Computed values

Q: What does r2SCAN give for a (0001) slab of B2 Nb1 S2 Ti1 (P3m1, No. 156)?
A: The γ_surf is 0.06 J/m².

Task: estimate the r2SCAN+rVV10 result for Br6 Cs1 Cu1 Hf1 (P1, No. 1).
Answer: E_f -1.46 eV/atom

In experiments on Al2 Be1 O4 (chrysoberyl, Pnma), the band gap is 9.0 eV (single crystal).
Task: estimate the HSE06 result for Al2 Be1 O4 (Fd3̄m, No. 227).
Answer: calculated Eg (direct) 8.64 eV

Q: What does PBE give for Li1 Mg2 Si1 (Fm3̄m, No. 225)?
A: The E_f is -0.04 eV/atom.

Q: What does r2SCAN ΔSCF with a full core hole give for the H–Si–S–Si–OH dimer configuration under +0.5% strain?
A: The core-level shift (CLS) of O 1s is 0.01 eV and the shift in 2p binding energy of the Si atom on the left is 0.53 eV.

Task: estimate the PBE result for Ni3 Rb1 Sn5 (P6/mmm, No. 191).
Answer: E_f -0.21 eV/atom

Task: estimate the optB86b-vdW result for a (001) slab of Cu2 Ge1 I4 (P2/m, No. 10).
Answer: ionization potential (IP) 5.42 eV

Task: estimate the PBE result for Hf1 Pd3 (Pm3̄m, No. 221).
Answer: net spin moment 0.00 μB per atom